DFT results

Within r²SCAN+SOC, free carriers (electrons) in borcarite Ca$_4$Mg[B$_4$O$_6$(OH)$_6$](CO$_3$)$_2$ is found to have a Seebeck coefficient at 900 K (doping 1e+18 per cm³) of -682 μV/K, a Seebeck coefficient at 900 K (doping 1e+19 per cm³) of -484 μV/K, a Seebeck coefficient at 900 K (doping 1e+20 per cm³) of -286 μV/K and a Seebeck coefficient at 900 K (doping 1e+21 per cm³) of -85 μV/K.